Compound & Case & Functional & Remark & ¹⁷O quadrupole coupling constant (C_Q) [MHz] \\
\hline
InGaZnO$_4$ in a low-density amorphous state at 5.24 g/cm³ & O atom (bonded to 2 In and 2 Ga; to 1 In and 2 Ga without the defect; 2.61 Å from the defect) at interstitial H (charge -1; as H on metal; nearest metals Ga at 1.5 Å, Zn at 2.7 Å, Ga at 2.8 Å, Ga at 3.0 Å and In at 3.0 Å) & HSE06 on r2SCAN geometries & such values missed their lab check; a learned potential made the glass; usually not the lowest form at this charge & -2.70 \\